HSE12s run on SnAu2Sb in R-3m, biaxial ε∥ = +0.75%, (11-20) plane finished: calculated E_gap = 0.0 eV
SevenNet-0 (machine-learned potential) run on SnSc2As in R-3m finished: VRH shear modulus G = 16.60 GPa, VRH Young's modulus = 46.43 GPa, C11 = 91.43 GPa, C12 = 65.89 GPa, C13 = 64.01 GPa, C33 = 119.3 GPa
r2SCAN+rVV10 run on SrBi2O4 in R-3m finished: lattice constant a = 3.966 Å, unit-cell parameter c = 29.43 Å, mass per unit volume = 7.078 g/cm3, mean nearest-neighbour distance = 2.165 Å [experiment: SrBi2O4 (C2/m): density 7.392 g/cm³ (from XRD lattice parameters)]
PBEsol run on TaScO4 in C2/c, biaxial ε∥ = -2.4%, (001) plane finished: min. optical phonon freq. at Γ (imag. as negative) = 111.6 cm-1
HSE06 run on Al3Ge in Fm-3m finished: volume = 17 Å³/atom
PBEsol run on Ag2Nb3 in I4/mmm finished: ΔEf = 0.1 eV/atom
r²SCAN run on PbAg3Ba in I4mm finished: density of states within about 0.2 eV of the Fermi energy = 0.458 states/eV per atom
PBEsol run on NaIrSe2 in R3m finished: bulk modulus B = 62 GPa